BaSrMg4N4 [P-3m1] by r²SCAN+rVV10 => E_form -0.87 eV per atom
K2ReO4 [I4/mmm], (001) surface by r²SCAN => valence band maximum below the vacuum level 1.52 eV